Computed values

Within r2SCAN meta-GGA, Zr$_{3}$Ir$_{6}$Si$_{5}$ in Pmmn, orthorhombic is found to have a formation enthalpy of -1.01 eV atom⁻¹. Within r2SCAN meta-GGA, Hf$_{3}$NiSb$_{7}$ in Pnma, orthorhombic is found to have a formation enthalpy of -0.43 eV atom⁻¹. Within r2SCAN+U, NiU$_{2}$O$_{6}$ in P321, trigonal is found to have a formation enthalpy of -2.99 eV atom⁻¹. Within r2SCAN meta-GGA, NbMnNiIr in Pmmm, orthorhombic is found to have a formation enthalpy of -0.37 eV atom⁻¹. Pd$_{14}$CuAs in Amm2, orthorhombic was studied in r2SCAN meta-GGA, where its formation enthalpy equals -0.07 eV atom⁻¹. Hf$_{4}$CoCu in P4/mmm, tetragonal was studied in r2SCAN meta-GGA, where its formation enthalpy equals -0.19 eV atom⁻¹. Within r2SCAN meta-GGA, YAuGa in C2/m is found to have a formation enthalpy of -0.89 eV atom⁻¹. Ba3LaFe2O9 in P-3m1 was studied in r2SCAN+U, where its formation enthalpy equals -2.45 eV atom⁻¹. Within r2SCAN+rVV10, C13H14N3O4P in C2 is found to have a formation enthalpy of -0.42 eV atom⁻¹. ThCr2Si2-type ScCo$_{2}$Si$_{2}$ was studied in r2SCAN meta-GGA, where its formation enthalpy equals -0.72 eV atom⁻¹. CaFeOSe in Cmc2$_{1}$, orthorhombic was studied in r2SCAN meta-GGA, where its formation enthalpy equals -1.83 eV atom⁻¹. Hf6BBi2 in P-62m was studied in r2SCAN meta-GGA, where its formation enthalpy equals -0.32 eV atom⁻¹. Fr$_{2}$LuAgF$_{6}$ in Fm$\bar{3}$m, cubic was studied in r2SCAN meta-GGA, where its formation enthalpy equals -3.17 eV atom⁻¹. Within r2SCAN meta-GGA, Sr$_{2}$Co$_{4}$GaSi$_{3}$ in P4mm, tetragonal is found to have a formation enthalpy of -0.38 eV atom⁻¹. Sc$_{2}$TiVO$_{6}$ in R3, rhombohedral was studied in r2SCAN+U, where its formation enthalpy equals -3.39 eV atom⁻¹. Within r2SCAN meta-GGA, NbNi$_{2}$Zn$_{2}$ in Cmmm, orthorhombic is found to have a formation enthalpy of -0.14 eV atom⁻¹. ammoniated mercury (Hg(NH$_{2}$)Cl) in Pmma, orthorhombic was studied in r2SCAN+rVV10, where its formation enthalpy equals -0.45 eV atom⁻¹. KRa$_{2}$IO$_{6}$ in Fm$\bar{3}$m, cubic was studied in r2SCAN meta-GGA, where its formation enthalpy equals -1.89 eV atom⁻¹. Within r2SCAN meta-GGA, cesium tetradecahydrononaborate (CsB$_{9}$H$_{14}$) in P$\bar{1}$, triclinic is found to have a formation enthalpy of -0.19 eV atom⁻¹. ScPd5 in Cmmm was studied in r2SCAN meta-GGA, where its formation enthalpy equals -0.61 eV atom⁻¹. Within r2SCAN+U, CoMoF$_{6}$ in R$\bar{3}$, rhombohedral is found to have a formation enthalpy of -2.59 eV atom⁻¹. Within r2SCAN meta-GGA, Ti$_{2}$Fe$_{3}$Al in P4/mmm, tetragonal is found to have a formation enthalpy of -0.20 eV atom⁻¹. Within r2SCAN meta-GGA, YSc$_{4}$Ga$_{5}$ in P4/mmm, tetragonal is found to have a formation enthalpy of -0.63 eV atom⁻¹. Within r2SCAN meta-GGA, ZnIn in P63/mmc is found to have a formation enthalpy of 0.01 eV atom⁻¹. Within r2SCAN meta-GGA, YScMo$_{2}$C$_{3}$ in Cm, monoclinic is found to have a formation enthalpy of -0.43 eV atom⁻¹. Li$_{2}$HgP$_{4}$O$_{12}$ in P2$_{1}$/c, monoclinic was studied in r2SCAN meta-GGA, where its formation enthalpy equals -2.19 eV atom⁻¹. Within r2SCAN meta-GGA, La2Ni4AlSi in P-3m1 is found to have a formation enthalpy of -0.56 eV atom⁻¹. Cs$_{2}$TlCeF$_{6}$ in Fm$\bar{3}$m, cubic was studied in r2SCAN+U, where its formation enthalpy equals -3.29 eV atom⁻¹. GdYb(PO$_{4}$)$_{2}$ in I$\bar{4}$m2, tetragonal was studied in r2SCAN meta-GGA, where its formation enthalpy equals -3.16 eV atom⁻¹. Within r2SCAN meta-GGA, Nb$_{2}$Co$_{2}$Ir in P4/mbm, tetragonal is found to have a formation enthalpy of -0.26 eV atom⁻¹. Within r2SCAN+U, Sr$_{2}$Mn$_{2}$O$_{5}$ in Cmmm, orthorhombic is found to have a formation enthalpy of -2.54 eV atom⁻¹. Within r2SCAN+rVV10, Cs6OBr3 in R-3c is found to have a formation enthalpy of -1.60 eV atom⁻¹.